We ran r²SCAN on a Zn atom (bonded to 4 O and 1 H; to 4 O without the defect; 1.79 Å from the defect) at an O vacancy holding one H (charge +1; as H on metal; the missing O was bonded to 1 Ga and 3 Zn; nearest metals Zn at 2.0 Å, Zn at 2.0 Å, Ga at 2.1 Å, Zn at 2.1 Å and Ga at 3.2 Å) in amorphous gallium-zinc oxide (1:1 Ga:Zn) (remark: such values missed their lab check; a learned potential made the glass) and found that its ⁶⁷Zn C_Q is -16.3 MHz and its EFG tensor asymmetry is 0.57.
When a Zn atom (bonded to 4 O; 3.47 Å from the defect) at interstitial H (charge -1; as H on metal; nearest metals Zn at 1.7 Å, In at 1.9 Å, In at 2.8 Å, Zn at 2.8 Å and Zn at 2.9 Å) in amorphous indium-zinc oxide (1:5 In:Zn) is calculated with LAK on r2SCAN geometries (remark: such values missed their lab check; a learned potential made the glass; usually not the lowest form at this charge), the ⁶⁷Zn C_Q is 27.0 MHz.
We ran LAK on r2SCAN geometries on a Zn atom (bonded to 4 O at 1.89 to 2.03 Å) in amorphous In-Ga-Zn oxide (In:Ga:Zn = 1:3:6) (defect-free, quenched sample 7) (remark: such values missed their lab check; a learned potential made the glass) and found that its ⁶⁷Zn C_Q is -19.2 MHz.
When a Zn atom (bonded to 4 O; 3.43 Å from the defect) at an O vacancy holding one H (charge +1; as H on metal; the missing O was bonded to 1 Ga and 3 Zn; nearest metals Zn at 1.7 Å, Zn at 2.1 Å, Zn at 2.2 Å, Ga at 3.0 Å and Zn at 3.4 Å) in amorphous gallium-zinc oxide (1:5 Ga:Zn) is calculated with r²SCAN (remark: such values missed their lab check; a learned potential made the glass), the ⁶⁷Zn C_Q is 31.7 MHz and the EFG tensor asymmetry is 0.50.
When a Zn atom (bonded to 4 O at 1.94 to 2.14 Å) in In-Ga-Zn oxide (amorphous, 2:1:3 metal atomic ratio) (pristine structure from quench run 3) is calculated with LAK on r2SCAN geometries (remark: such values missed their lab check; a learned potential made the glass), the ⁶⁷Zn C_Q is -21.2 MHz.
We ran r²SCAN on a Zn atom (bonded to 4 O; 3.65 Å from the defect) at an O vacancy (charge 0; the missing O was bonded to 2 Ga and 2 Zn; nearest metals Ga at 1.5 Å, Zn at 1.5 Å, Ga at 1.9 Å, Zn at 2.9 Å and Ga at 3.5 Å) in amorphous gallium-zinc oxide (1:2 Ga:Zn) (remark: such values missed their lab check; a learned potential made the glass) and found that its ⁶⁷Zn C_Q is -24.5 MHz and its EFG tensor asymmetry is 0.82.
We ran LAK on r2SCAN geometries on a Zn atom (bonded to 4 O; 3.84 Å from the defect) at interstitial H (charge +1; as a hydroxyl; nearest metals Zn at 2.4 Å, Zn at 2.4 Å, Zn at 2.5 Å, Zn at 2.7 Å and In at 2.7 Å) in In-Ga-Zn oxide (amorphous, 1:1:4 metal atomic ratio) (remark: such values missed their lab check; a learned potential made the glass) and found that its ⁶⁷Zn C_Q is -7.2 MHz.
When a Zn atom (bonded to 4 O; 3.70 Å from the defect) at interstitial H (charge -1; as a hydroxyl; nearest metals Ga at 2.3 Å, Ga at 2.6 Å, Ga at 2.7 Å, Zn at 3.0 Å and Ga at 3.2 Å) in amorphous gallium-zinc oxide (5:1 Ga:Zn) is calculated with HSE06 on r2SCAN geometries (remark: such values missed their lab check; a learned potential made the glass; metals trap two of the electrons; includes a lasting rearrangement of the glass), the ⁶⁷Zn C_Q is -20.5 MHz.